Simulation summary

Q: What does hybrid DFT (HSE06) give for a V_O–NH complex near the a-SiO₂/a-InGaZnO₄ interface (model 2) (z = 2.3 Å into amorphous InGaZnO₄, with z = 0 at interface 1) (remark: one site in one model; shallow levels aren't counted; the passivant doesn't stay bonded at the defect; the defect moves or rebonds away from this site; includes a wider rearrangement of the stack; a more oxidized form may be more stable)?
A: The preferred charge state for a Fermi level at the valence band top of amorphous InGaZnO₄ is 6 e.